| crystal | space group | case | experimental value | functional | remark | result |
|---|---|---|---|---|---|---|
| pyrite-type plumbic oxide | - | - | PbO2 (plattnerite, P42/mnm): formation enthalpy -277.4 kJ/mol (298.15 K) | DFT-LDA | - | E_form -1.22 eV atom⁻¹ |
| AlGa2In2P5 | #119 | - | - | GFN1-xTB (tight binding) | - | elastic modulus C44 40.26 GPa; Poisson's ratio (Voigt–Reuss–Hill average) 0.303; calculated Vickers hardness (empirical relation) 4.912 GPa; vL (polycrystal) 5.430 km s⁻¹; polycrystalline transverse sound velocity 2.887 km s⁻¹; θD from elastic constants 335.6 K |
| IrRbTe2 | #164 | - | - | r2SCANh | - | calculated bandgap 1.66 eV |
| At5Cs2Li3 | #12 | (100)-plane biaxial strain: +3.6% | - | HISS+SOC | - | calculated bandgap 3.10 eV |
| BaS2Zn | #166 | - | - | r2SCAN meta-GGA | - | E_form -1.48 eV atom⁻¹ |
| BiFTe | #186 | (0001)-plane biaxial strain: +2% | - | r2SCAN meta-GGA | - | lattice constant a 4.257 Å; length of lattice vector c 10.81 Å; density 6.962 g/cm^3; average distance from each atom to its closest neighbor 2.722 Å; distance from bismuth to the closest atom in its first coordination shell 2.574 Å; maximum first-shell Bi–neighbour separation r_max 2.574 Å |
| CuRh4 | #87 | - | - | DFT (PBEsol) | - | atomic volume 13.1 Å³/atom |
| AsO6PbV | #149 | - | - | HSE06 hybrid DFT | - | E_form -1.66 eV atom⁻¹ |
| KInMo2O8 | P-3m1 | - | - | rev-vdW-DF2+U | doubtful | me* 2.96 m₀ |
| ScSbO4 | Cmmm | - | - | DFT-LDA | - | calculated bandgap 1.82 eV |
| PtTa2S4Se2 | C2/m | - | - | BEEF-vdW | - | E_form -0.82 eV atom⁻¹ |
| MgNScZr2 | #123 | - | - | HSE06 hybrid DFT | - | E_form -0.82 eV atom⁻¹ |
| Al2BSb3 | #119 | - | - | DFT (PBEsol) | - | bulk elastic modulus 64 GPa |
| AlCl6In | #5 | - | - | M06-SX | - | calculated min. direct gap 5.820 eV |
| Zn2SSe | I-42d | - | - | Stillinger-Weber (force field) | - | atomic volume 21.5 Å³/atom |
| MoNb4V | #164 | - | - | DFT (PBEsol) | - | wavenumber of the lowest-lying optical phonon at the Brillouin zone centre (negative if imaginary) 143.7 1/cm; phonon contribution to the basal-plane electrical resistivity at room temperature 21.52 μΩ cm; e-ph resistivity at room temperature (I ∥ c) 20.61 μΩ cm; total EPC strength λ 0.898; mean free path le of conduction electrons at room temperature 3.118 nm |
| AsSiTe2Zr2 | #115 | - | - | rVV10 | - | near-Fermi-level density of states (DOS, window half-width ≈ 0.2 eV) 0.271 states/eV per atom |
| K2SCl4 | I4/mmm | - | - | DFT (PBEsol) | - | bulk elastic modulus 13 GPa |
| Cd4S3Se2Zn | #160 | - | - | TM | - | hole effective mass mh* harmonically averaged over directions 0.363 m₀ |
| Ir5Mn | #65 | - | - | r2SCAN meta-GGA | - | net spin moment 0.37 Bohr magnetons per atom |
| AsBa4BiHg2Sb2 | #6 | - | - | r2SCAN meta-GGA | - | E_form -0.97 eV atom⁻¹ |
| AlReSi | #107 | - | - | WC | - | atomic volume 13.5 Å³/atom |
| AgGeLiTe4Zn | #82 | - | - | MACE-MPA-0 (machine-learned potential) | - | VRH shear modulus G 10.91 GPa; E_Hill 29.25 GPa; maximum zone-centre phonon frequency ω_max of the modelled cell 330.1 1/cm; mixing energy relative to Li2ZnGeTe4 and Ag2ZnGeTe4 in the I-42m structure -1.975 meV/atom; Poisson's ratio (Voigt–Reuss–Hill average) 0.341; vL (polycrystal) 2.972 km s⁻¹ |
| Ca2Co3FeP2Si2 | #5 | - | - | DFT (PBEsol) | - | vL (polycrystal) 7.080 km s⁻¹; polycrystalline transverse sound velocity 4.326 km s⁻¹; θD from elastic constants 590.5 K |